ordered In₀.₅Ga₀.₅AlO₃ [Cm]; PBEsol; directional harmonic mean hole mass ⟨1/mh*⟩⁻¹: 2.634 m0
BiSbS3 [C2], +2.4% biaxial strain in the (100) plane; PBE; directional harmonic mean hole mass ⟨1/mh*⟩⁻¹: 1.139 m0; energy difference ΔE with respect to the unstrained lattice: 3.209 meV per atom; average of the two in-plane principal stresses (tension taken as positive): 0.812 GPa
ordered Cd₀.₅Zn₀.₅WO₄ [P2]; PBEsol (remark: doubtful); directional harmonic mean hole mass ⟨1/mh*⟩⁻¹: 2.286 m0
Cu2PbO2 [C2/c], +1.12% shear strain between [001] and [010]; r2SCAN (remark: doubtful); directional harmonic mean hole mass ⟨1/mh*⟩⁻¹: 1.794 m0
Mg₆SnZnSe₈ [C2/m]; GLLB-SC; directional harmonic mean hole mass ⟨1/mh*⟩⁻¹: 0.624 m0
CuAu-ordered Ga₀.₅Al₀.₅As; r2SCAN+D4; directional harmonic mean hole mass ⟨1/mh*⟩⁻¹: 0.202 m0
Sc₂O₃ [Pbcn]; r2SCAN; directional harmonic mean hole mass ⟨1/mh*⟩⁻¹: 1.386 m0
ordered CsSn₀.₅Ge₀.₅Br₃ [P4/m], +1.6% isotropic strain within the (100) plane; PBE; directional harmonic mean hole mass ⟨1/mh*⟩⁻¹: 0.049 m0